Calculated properties

crystal; symmetry; case; functional; remark; result
Ti4CdAlC2; P-6m2, No. 187; Zn substituting for Al, 1-in-4 replacement; DFT (PBEsol); doubtful: it includes the strain energy of another functional's geometry; substitution energy 0.65 eV
La2Y2Sc3AlO12; P-4, No. 81; -; MACE-MPA-0 (machine-learned potential); -; atomic volume 12.5 Å3/atom
InGaPSb; R3m, No. 160; -; DFT (PBEsol); -; near-Fermi-level density of states (DOS, window half-width ≈ 0.4 eV) 0.153 states/eV per atom
Mg2Cd2HgTeSe4; C2; (100) surface, 9.7 Å film; PET-OMAD-S (machine-learned potential); -; surface energy σ 0.56 J m-2